Simulation summary

Task: estimate the r²SCAN+rVV10 result for the etch step (*O)4Si + H2O(g) → (*O)3Si(OH) + *OH (H2O breaking the Si-O back bond) on bare α-quartz SiO2(0001), closed by siloxane bridges (lateral cell size: 1.44 nm²).
Answer: Si–O distance of the newly created bond at the product geometry 1.68 Å and O–H distance of the newly created bond at the product geometry 0.97 Å

Q: What does DFT-r2SCAN give for an O atom (bonded to 4 In; to 3 In and 1 Ga without the defect; 2.97 Å from the defect) at interstitial H (charge -1; as H on metal; nearest metals In at 1.7 Å, Zn at 2.7 Å, In at 2.7 Å, Zn at 3.9 Å and Ga at 3.9 Å) in amorphous InGaZnO4 of low density (5.53 g/cm³) (remark: not checked against measurements; a learned potential made the glass; usually not the lowest form at this charge; includes a lasting rearrangement of the glass; without the cell's charged background, about 0.2 eV higher per unit of positive charge; with the core hole its sign may differ)?
A: The initial-state ΔBE(O 1s) vs. the O mean in the defect-free film is -0.26 eV and the initial-state O 1s core-level shift (CLS) from the same atom's binding energy in the pristine structure is 0.14 eV.